Computed values

silicon-III; r2SCAN; electronic density of states at the Fermi level N(EF) 0.037 per eV per atom
CoAgZn6 in P4/mmm; r2SCAN; electronic density of states at the Fermi level N(EF) 0.20 per eV per atom
VCo2Rh in P4/mmm; r2SCAN; electronic density of states at the Fermi level N(EF) 0.58 per eV per atom
Ba2PtSi3 in Fmmm; r2SCAN; electronic density of states at the Fermi level N(EF) 0.54 per eV per atom